Calculated properties

Formula & Space group & Case & Method & Shortest Ti–Te separation, defect charge +2 [angstrom] & Shortest Ti–Cd separation, defect charge +1 [angstrom] & Shortest Ti–Cd separation, defect charge 0 [angstrom] \\
\hline
Mg$_{3}$CdTe$_{4}$ & P-43m, No. 215 & Ti interstitial defect, an ordered alloy & DD-RSH-CAM & 3.06 & 2.97 & 2.75 \\